Within MACE-MPA-0 (machine-learned potential), Cs3Ag2I (#123) (under uniaxial strain of -1.5% in the [100] direction) is found to have a ΔE vs. the undeformed cell of 0.555 meV/atom and a uniaxial stress σ (positive in tension) of -0.251 GPa. Within DFT (PBEsol), AgC2N3 (Cmcm) is found to have a calculated direct gap Eg,dir of 2.940 eV. Within PET-OMat-S (machine-learned potential), Sc6IrCo (#139) is found to have a ΔEf of -0.32 eV per atom. Mn3Ge (#223) (cell parameters taken from Mo3Ge) was studied in LDA (VWN), where its magnetization M equals 1.91 μ_B/atom. In experiments on unstrained Mn3Ge (D0_22, I4/mmm), the saturation moment per atom is 0.23 μB (298 K, composition Mn3.4Ge).